| Compound | Space group | Case | Method | Remark | net magnetic moment of the simulation cell (spin only) [μB] | Largest atomic spin magnetic moment [μB] |
|---|---|---|---|---|---|---|
| stishovite (SiO2) | P42/mnm | neutral Si vacancy, 24-atom cell | DFT (PBEsol) | doubtful: the moment doesn't fit the electron count, so bands are partly filled on this k-mesh | 3.071 | 0.453 |
| H2MoO3Cl2 | Pmn21 | Nb substituting for Mo, 1 in 4 | TASK | - | 1 | 0.628 |